r2SCAN+rVV10 gives Rb2US2Cl4 [C2/m] a mean Rb Bader volume of 27.7 Å3, a mean U Bader volume of 17.0 Å3, a mean S Bader volume of 32.2 Å3 and a mean Cl Bader volume of 30.4 Å3.
r2SCAN+rVV10 gives chlorine monofluoride (ClF) [P21/c] a mean Cl Bader volume of 21.8 Å3 and a mean F Bader volume of 13.6 Å3.
r²SCAN predicts that ordered Ba0.5Sr0.5Si [Amm2] has a mean Ba Bader volume of 30.1 Å3, a mean Sr Bader volume of 22.3 Å3 and a mean Si Bader volume of 33.4 Å3.
r²SCAN gives CaCu2O4 [Pmna] a mean Ca Bader volume of 11.4 Å3, a mean Cu Bader volume of 10.8 Å3 and a mean O Bader volume of 13.0 Å3.
r²SCAN gives Y2AgGa [Amm2] a mean Y Bader volume of 17.9 Å3, a mean Ag Bader volume of 30.8 Å3 and a mean Ga Bader volume of 30.2 Å3.
r²SCAN gives Sr5Ga2Al3Sn [P-6m2] a mean Sr Bader volume of 21.9 Å3, a mean Ga Bader volume of 35.9 Å3, a mean Al Bader volume of 22.2 Å3 and a mean Sn Bader volume of 60.5 Å3.
r²SCAN predicts that Fe6CoPd [R-3m] has a mean Fe Bader volume of 11.4 Å3, a mean Co Bader volume of 12.2 Å3 and a mean Pd Bader volume of 16.6 Å3.
r²SCAN gives LaHfPd2 [R-3m] a mean La Bader volume of 22.9 Å3, a mean Hf Bader volume of 17.8 Å3 and a mean Pd Bader volume of 25.6 Å3.
r²SCAN gives Sr2Pt4Ga3Sn [P-4m2] a mean Sr Bader volume of 18.0 Å3, a mean Pt Bader volume of 26.2 Å3, a mean Ga Bader volume of 15.0 Å3 and a mean Sn Bader volume of 20.2 Å3.
r²SCAN predicts that Th(SeO3)(SeO4) [P21/c] has a mean Th Bader volume of 17.0 Å3, a mean Se Bader volume of 12.1 Å3 and a mean O Bader volume of 14.8 Å3.
r²SCAN gives Nb5Rh6Au [Immm] a mean Nb Bader volume of 13.3 Å3, a mean Rh Bader volume of 17.1 Å3 and a mean Au Bader volume of 17.8 Å3.
r²SCAN predicts that CuAgZn2 [P4/mmm] has a mean Cu Bader volume of 13.0 Å3, a mean Ag Bader volume of 17.4 Å3 and a mean Zn Bader volume of 12.7 Å3.
r²SCAN predicts that V5Mo4Cr2 [P-1] has a mean V Bader volume of 12.0 Å3, a mean Mo Bader volume of 16.8 Å3 and a mean Cr Bader volume of 13.3 Å3.
r2SCAN+rVV10 gives CsBaBiI6 [P312] a mean Cs Bader volume of 41.6 Å3, a mean Ba Bader volume of 30.0 Å3, a mean Bi Bader volume of 24.6 Å3 and a mean I Bader volume of 57.5 Å3.
r²SCAN gives scandium disilicide (ScSi2) [I41/amd] a mean Sc Bader volume of 10.6 Å3 and a mean Si Bader volume of 20.0 Å3.
r2SCAN+U gives silver cobalt oxide (AgCoO2) [P63/mmc] a mean Ag Bader volume of 16.5 Å3, a mean Co Bader volume of 7.2 Å3 and a mean O Bader volume of 9.9 Å3.
r²SCAN predicts that Ca2Au6Ga [P-3m1] has a mean Ca Bader volume of 13.3 Å3, a mean Au Bader volume of 23.8 Å3 and a mean Ga Bader volume of 13.6 Å3.
r²SCAN gives ZrMoZn4 [F-43m] a mean Zr Bader volume of 14.4 Å3, a mean Mo Bader volume of 19.4 Å3 and a mean Zn Bader volume of 13.9 Å3.
r²SCAN gives Y2ScGa2 [C2/m] a mean Y Bader volume of 19.5 Å3, a mean Sc Bader volume of 14.1 Å3 and a mean Ga Bader volume of 33.9 Å3.
r²SCAN gives La8GaAl2 [C2/m] a mean La Bader volume of 30.1 Å3, a mean Ga Bader volume of 34.4 Å3 and a mean Al Bader volume of 35.2 Å3.
r²SCAN gives YPd3Al9 [R32] a mean Y Bader volume of 15.9 Å3, a mean Pd Bader volume of 34.7 Å3 and a mean Al Bader volume of 11.9 Å3.
r²SCAN predicts that Sr4PdIn3 [Pmm2] has a mean Sr Bader volume of 23.6 Å3, a mean Pd Bader volume of 40.5 Å3 and a mean In Bader volume of 45.8 Å3.
r²SCAN predicts that Pu3Pd4 [R-3] has a mean Pu Bader volume of 20.8 Å3 and a mean Pd Bader volume of 22.0 Å3.
r2SCAN+rVV10 gives C13H15NO3 [P-1] a mean C Bader volume of 9.0 Å3, a mean H Bader volume of 6.2 Å3, a mean O Bader volume of 16.2 Å3 and a mean N Bader volume of 14.0 Å3.
r2SCAN+rVV10 predicts that Co3PtTe8 [C2/m] has a mean Co Bader volume of 12.3 Å3, a mean Pt Bader volume of 20.6 Å3 and a mean Te Bader volume of 27.6 Å3.
r2SCAN+rVV10 gives Sr2GeS4 [Pnma] a mean Sr Bader volume of 19.8 Å3, a mean Ge Bader volume of 12.1 Å3 and a mean S Bader volume of 30.5 Å3.
r²SCAN predicts that RbLi(BH4)2 [Cmc21] has a mean Rb Bader volume of 27.4 Å3, a mean Li Bader volume of 3.8 Å3, a mean B Bader volume of 3.9 Å3 and a mean H Bader volume of 10.7 Å3.
r2SCAN+U predicts that AgCuPu2O8 [P-1] has a mean Ag Bader volume of 14.7 Å3, a mean Cu Bader volume of 9.7 Å3, a mean Pu Bader volume of 14.4 Å3 and a mean O Bader volume of 12.8 Å3.
r²SCAN predicts that Zr3AuP [Cmcm] has a mean Zr Bader volume of 16.5 Å3, a mean Au Bader volume of 30.2 Å3 and a mean P Bader volume of 23.4 Å3.
r²SCAN predicts that YRhSi3 [I4mm] has a mean Y Bader volume of 15.0 Å3, a mean Rh Bader volume of 21.9 Å3 and a mean Si Bader volume of 15.8 Å3.
r²SCAN predicts that Ta3S4 [C2/m] has a mean Ta Bader volume of 13.5 Å3 and a mean S Bader volume of 20.4 Å3.
r²SCAN gives cesium thorate (Cs2ThO3) [C2/m] a mean Cs Bader volume of 32.4 Å3, a mean Th Bader volume of 19.1 Å3 and a mean O Bader volume of 16.8 Å3.